Calculated properties

We ran PBEsol ΔSCF on r²SCAN+rVV10 geometries on an F atom (bonded to Si of the surface; one of 3 alike) of reacted SF4 (split into FS (on Si) and 3 × F (on Si)) on clean Si(100)-p(2×2) surface with asymmetric dimers (at a coverage of 0.85/nm²) (remark: not checked against measurements; other products may be lower) and found that its F 1s BE shift from the 4-atom average of F bonded to S in gas-phase SF4 is -3.57 eV.

When a Ga atom (bonded to 4 O; 3.93 Å from the defect) at interstitial H (charge -1; as a hydroxyl; nearest metals Ga at 2.4 Å, Ga at 2.5 Å, Ga at 2.5 Å, Ga at 2.7 Å and Ga at 2.9 Å) in amorphous Ga-Zn oxide (Ga:Zn = 5:1) is calculated with LAK on r²SCAN geometries (remark: such values missed their lab check; a learned potential made the glass; metals trap two of the electrons; includes a lasting rearrangement of the glass), the ⁷¹Ga NMR quadrupolar coupling parameter C_Q is -10.3 MHz.

When a P interstitial defect in cubic hafnium mononitride (HfN) (space group No. 225) (lowest-energy site, kick-out configuration with P on the N site, P coordinated by 1 N, host N displaced from lattice sites, P referenced to P2 gas) is calculated with r²SCAN+rVV10 on rescaled r²SCAN geometries (remark: not checked against measurements; the small cell strains the interstitial, raising its energy), the solution energy without ZPE correction is 5.16 eV and the heat of solution with the ZPE correction calculated in r2SCAN is 5.23 eV.

We ran harmonic transition-state theory on r²SCAN+rVV10//rev-vdW-DF2 on the reaction IrO(MeCp)* → Ir(MeCp)* + O* on Ir(111) (remark: the same calculation in rev-vdW-DF2 missed its lab check on barriers; an adsorbate's ring lies on the surface, and has nearly left its metal) and found that its log10(kf/s⁻¹) at 200 °C is 8.0, its log10(kf/s⁻¹) at 300 °C is 9.1 and its log10(kf/s⁻¹) at 400 °C is 9.9.

When gaseous RhMe (name: methylrhodium) is calculated with binary-encounter-Bethe (BEB) theory on G0W0 levels//ωB97X-D3(BJ) (remark: not checked against measurements; a ground state's spin is unsure), the electron-impact total ionization cross section (TICS) at 8 eV is 0.0165 Å², the electron-impact total ionization cross section (TICS) at 10 eV is 0.643 Å², the electron-impact total ionization cross section (TICS) at 12 eV is 1.71 Å², the electron-impact total ionization cross section (TICS) at 15 eV is 3.41 Å², the electron-impact total ionization cross section (TICS) at 20 eV is 5.88 Å² and the electron-impact total ionization cross section (TICS) at 30 eV is 8.86 Å².

When C on Si's site next to Sc on Si's site in 4H-SiC (space group P63mc) (4H polytype, charge -1, on the Si site with 4 C at 1.88 to 1.89 Å, atom: C with 3 Si at 1.82 to 1.83 Å and 1 Sc at 2.12 Å, 2.1 Å from the defect) is calculated with PBEsol ΔSCF on r²SCAN geometries (remark: such values missed their lab check), the C 1s BE shift referenced to the same crystallographic site in the pristine host is -1.35 eV and the ΔEB(C 1s) relative to the perfect-crystal C site average is -1.38 eV.

When a freestanding (011)-oriented HfO2 thin film 8 cation layers thick, cut from the ferroelectric orthorhombic Pca2_1 phase (polar axis along c, 1×2 cell, F⁻ adsorption on the positive face and F-for-O substitution on the negative face, 3 of each per 74 Å² cell) is calculated with PBEsol on r²SCAN+rVV10 geometries (remark: not checked against measurements; includes the effect of the field from its faces' net charge; the bare film is only metastable; it may have no barrier to the lower form; only metastable), the ΔE per added surface charge pair vs. the bare slab (HF consumed, H2O released, ΔE < 0 is favorable) is -3.129 eV.

We ran r²SCAN ΔSCF on r²SCAN+rVV10 geometries on an Al atom (in C2H6AlO; bonded to O and C, and to 2 O of the surface) of the adsorbed product of the step O-AlEt2* + H2O → O-AlEt(OH)* + C2H6 (earlier: AlEt3 monomer binds at O-H and loses Et as C2H6) on (0001) face of hexagonal-phase La2O3 after hydroxylation, with OH at an areal density of 10.0 nm⁻² (at a coverage of 0.83/nm²) (remark: its lab check passed, but had no case like this; one of several forms of this termination; the surface is metastable, as it has a lower form; its calibration, in a metal, may not carry over; the product may have lower forms; a little less sure, as it converged slowly) and found that its Al 2p3/2 binding energy (referenced to the vacuum level of the adsorbate-free surface, calibrated to one measured line) is 76.93 eV.

We ran rev-vdW-DF2 on r²SCAN+rVV10 geometries on one Ca atom on free-standing monolayer 1H-MoS2 with O substituting both S atoms of one column (remark: not checked against measurements; assumes that the spin changes freely) and found that its barrier to cross the sheet from its landing position is 5.46 eV.

We ran HISS on a pair made of an In vacancy and a Sn dopant on an In site in bixbyite indium sesquioxide (first In site 6-coordinate by O, mean 2.18 Å, second In site 6-coordinate by O, mean 2.19 Å, spin-only moments 1 μB (charge -1) and 0 μB (charge -2), charge -2 in a higher-lying local minimum) (remark: one charge is never the lowest (negative U); this method missed its lab check) and found that its ε(-1/-2) − Ev is 2.13 eV and its Ec − ε(-1/-2) is 1.42 eV.

We ran r²SCAN ΔSCF on r²SCAN+rVV10 geometries on a surface Mg atom (bonded to 3 O, and to Cl of the adsorbate; 0.4 Å above the adsorbate-free surface's top heavy atom) beside the adsorbed product of the step TiCl4 → TiCl3* + Cl* on MgO(100) (clean surface) (at a coverage of 0.71/nm²) (remark: its lab check passed, but had no case like this; the product may have lower forms) and found that its Mg 2p3/2 CLS relative to the substrate component is 0.52 eV, its Mg 2p3/2 core-level shift excluding final-state screening, relative to the same line of the substrate is 0.34 eV and its final-state relaxation term in BE(Mg 2p3/2) − BE(substrate Mg 2p3/2) is 0.18 eV.

We ran r²SCAN-D4//ωB97X-D3(BJ) on the reactant complex of the gas-phase protolysis MoO2Cl2 + CH3CH2OH → MoO2(CH3CH2O)Cl + HCl (singlet) (remark: not checked against measurements) and found that its enthalpy change from the free reactants at 298 K is -46.1 kJ/mol.

When a pair made of an O vacancy and a F dopant on an O site in zircon (ZrSiO4) (charge 0, spin 1/2, about Cs symmetry, nucleus: Si with 2 O at 1.68 Å, with the most spin) is calculated with DD-PBE0 on HSE06 geometries (remark: this charge is never the stable one), the ∫(ρ↑ − ρ↓) dV over the atom's Voronoi cell is 0.350 electrons.

We ran r²SCAN+rVV10//rev-vdW-DF2 on the reaction CH2CHCH* + O* → CH2CHC* + OH* on Pt(111) (remark: the same calculation in rev-vdW-DF2 missed its lab check) and found that its activation energy relative to the separately adsorbed reactants is 1.44 eV.

When 2H-WSe2 (space group P63/mmc) with Ti replacing 4.17% of the W atoms (6.7×10²⁰ cm⁻³) (layered bulk, neutral dopants in a periodic supercell, undoped r2SCAN+rVV10 lattice parameters, without SOC) is calculated with r²SCAN on r²SCAN+rVV10 geometries (remark: not checked against measurements), the Ti contribution to the conduction band minimum is 0.9 % and the conduction band edge spin splitting (minority minus majority) is 0.011 eV.

When Y single atom on freestanding graphene with a one-hexagon pore whose 6 edge atoms are singly passivated by F is calculated with HSE06+rVV10 on r²SCAN+rVV10 geometries (remark: the same calculation in r2SCAN+rVV10 missed its lab check), the transition-state energy for penetration relative to the free atom is -1.79 eV and the transition-state energy of through-layer migration, adatom on the pristine layer as reference is -0.10 eV.

We ran PW6B95-D3(BJ)//ωB97X-D3(BJ) (ωB97X-V for some structures) on the gas-phase ligand exchange Ru(acac)2(CO)2 + Al(CH3)3 → Ru(acac)(CH3)(CO)2 + Al(acac)(CH3)2 (acac: acetylacetonate) (remark: not checked against measurements) and found that its Δ‡H at 298 K (singlet PES, referenced to separated reactants) is 6.7 kJ/mol.

We ran r²SCAN+rVV10//rev-vdW-DF2 on Al(C2H5)3 on Al/Ni-terminated NiAl(110) with preadsorbed acac (2.4 nm⁻²) (1.64 nm² cell, acac: acetylacetonate) (remark: a rough estimate, and no saddle; the path's top lies elsewhere) and found that its E_barrier for adlayer penetration, from the gas phase is 0.07 eV.

We ran r²SCAN+rVV10 on Ag_2 adsorbed on the (2×1) O/Mo(110) surface with 0.50 ML O in triply coordinated sites (lowest-lying isomer found, unreacted with the support) (remark: this method missed its lab check; rests on an intact structure that is metastable against reacting with the surface) and found that its island binding energy per atom with respect to well-separated adatoms (> 0 if bound) is 0.13 eV, its dissociation energy for loss of one atom as an isolated adatom is 0.27 eV, its E_form per atom (vs. bulk metal) is 0.65 eV and its E_bind per atom, free-atom reference (positive = stable) is 2.52 eV.

We ran HSE06 on r²SCAN geometries on an O atom (bonded to 1 Ga and 2 Zn; to 2 Ga and 2 Zn without the defect; 3.55 Å from the defect) at interstitial H (charge -1; as a hydroxyl; nearest metals Zn at 2.3 Å, Ga at 2.4 Å, Zn at 2.9 Å, Ga at 2.9 Å and Ga at 3.1 Å) in amorphous ternary oxide containing gallium and zinc in a mole ratio of 2 to 1 (remark: such values missed their lab check; a learned potential made the glass; metals trap two of the electrons; includes a lasting rearrangement of the glass) and found that its ¹⁷O quadrupolar coupling constant C_Q is -4.33 MHz.

When a vanadium dopant on a Si site in orthorhombic silicon carbodiimide nitride (Si2CN4) (space group No. 41) is calculated with r2SCAN meta-GGA, the unpaired electron count at charge +1 is 0.0, the unpaired electron count at charge 0 is 1, the unpaired electron count at charge -1 is 2, the unpaired electron count at charge -2 is 3, the V local moment for q = 0 (PAW sphere) is 0.97 μB and the V local moment for q = -1 (PAW sphere) is 1.79 μB.

When the reaction AlH(Me-amd)* → Al(Me-amd)* + H* on Al-terminated Ni2Al3(10-11) (Me-amd: N,N'-dimethylacetamidinate) is calculated with optB88-vdW//rev-vdW-DF2 (remark: the same calculation in rev-vdW-DF2 missed its lab check), the activation energy (Ea) relative to the adsorbed reactant state is 1.10 eV.

We ran r²SCAN molecular dynamics on the recoil ejection of Ga from the surface of rearranged form of amorphous InGaZnO4 with OH (kick along the outward normal to the Ga atom, which has 4 Ga-O bonds to the surface and lies 1.74 Å below the highest atom, 1.16 nm² cell at 0 K, one trajectory after a recoil of 16.41 eV) (remark: a learned potential made the glass) and found that its local magnetic moment in the atomic spheres of the Ga at 70.52 fs is 0.01 μB, its local magnetic moment in the atomic spheres of the Ga at 87.02 fs is 0.01 μB, its local magnetic moment in the atomic spheres of the Ga at 105.02 fs is 0.02 μB, its local magnetic moment in the atomic spheres of the Ga at 124.52 fs is 0.07 μB and its local magnetic moment in the atomic spheres of the Ga at 148.52 fs is 0.12 μB.

We ran DD-RSH-CAM on a P interstitial defect in alpha-quartz silicon dioxide (remark: a lower state may be missing; this method missed its lab check on levels) and found that its zero-phonon transition energy for electron capture by the q = +1 defect is 5.58 eV, its lattice relaxation energy for electron capture by the +1 charge state is 3.28 eV, its mean phonon energy ħω for electron capture at q = +1 is 66 meV, its classical NMP barrier (e⁻ capture, initial charge state +1) is 0.40 eV, its free-to-bound emission peak (radiative electron capture, initial q = +1) is 2.29 eV and its PL FWHM (300 K, electron capture, initial charge +1) is 1.18 eV.

We ran PBEsol on HSE06 geometries on a pair made of a Li dopant on an Al site and a Ga dopant on an Al site in aluminum nitride (AlN) (charge 0, spin 1, about Cs symmetry, nucleus: Al with 4 N at 1.87 to 1.91 Å, 4.62 Å from the atom with the most spin, mean of 2 alike) and found that its ²⁷Al nuclear quadrupole coupling constant (NQCC) is 4.82 MHz and its ∫(ρ↑ − ρ↓) dV over the atom's Voronoi cell is 0.000 electrons.

When an O atom (bonded to 1 Ti at 1.87 Å and 2 Zr at 2.12 to 2.22 Å; 2.8 Å from the defect's centre; 1.9 Å into the amorphous ZrO2 from the electrode's outer plane) at F on O's site (1.9 Å into the amorphous ZrO2 from the electrode's outer plane) in a stack of amorphous ZrO2 sandwiched between TiN(001) electrodes with 5.2 additional O atoms/nm² is calculated with r²SCAN ΔSCF (remark: atoms' shifts narrowly missed their lab check; one small model of the interface; the oxide's binding energies are probably too high), the O 1s BE (vs. EF, calibrated to one measured line) is 530.04 eV.

We ran r²SCAN+rVV10 on an O atom (in C3H9OSi; bonded to Si, and to Zr of the surface) of reacted SiMe3(OH) (split into C3H9OSi (on Zr) and H (on O)) on bare monoclinic ZrO2(-111) (coverage 0.75 per nm²) (remark: other products may be lower) and found that its bond distance R(O–Si) is 1.64 Å, its length of the O-Zr bond to the substrate is 2.00 Å and its z − z(top heavy atom of the adsorbate-free surface) is 0.7 Å.

When S-substituted tetragonal ZrO2 (P42/nmc) with S on 6.25% of the anion sites (relaxed lattice, Zr32O60S4 simulation cell) is calculated with DFT (PBEsol) (remark: the same calculation in r2SCAN+rVV10 missed its lab check; the tetragonal cell is distorted, and is tetragonal only on average), the energy referenced to the polar Pca21 structure is 36.6 meV per formula unit.

We ran rev-vdW-DF2 on adsorbed CCHCHCHC on θ-CuAl2(101) with mixed Al/Cu termination (remark: this method missed its lab check) and found that its reaction energy of formation from gaseous CH4 and gaseous H2 is 7.02 eV.

We ran B2GP-PLYP-D3(BJ)//ωB97X-D3(BJ) on the gas-phase ion-pair formation e⁻ + Cr(C2Me2)(CO)4 → Cr(C2Me2)(CO)3⁻ + CO⁺ + e⁻ (C2Me2: 2-butyne) (remark: not checked against measurements; spin-contaminated) and found that its thermochemical threshold at 0 K is 14.65 eV.

When Ge on Ga's site with added H near the interface of Al2O3 on GaN(0001) (depth 3.5 Å in the GaN, Ga-polar (0001) face against Al2O3, interface 1) is calculated with r2SCAN meta-GGA (remark: one site in one model; a metastable level in HSE06; the same calculation in HSE06 missed its lab check), the Fermi level position above the GaN VBM where the stable charge state changes between +1 and 0 is 1.04 eV.

We ran ωB97M-V/C-PCM//B3LYP-D4 on F⁻-induced scission of the Si-Br bond of the halogen-etched Si model cluster Si(SiH3)3-Br in water (associative pathway, 3 additional explicit waters, etchant concentration 1 mol/L) (remark: this method missed its lab check; rough, as its top isn't a saddle) and found that its ΔG‡ at 25 °C (maximum rise in G from the reactants or any prior minimum) is 41.7 kJ/mol and its log10 of the reaction rate per bond in 1/s from the Eyring equation at 25 °C with 1 M etchant is 5.5.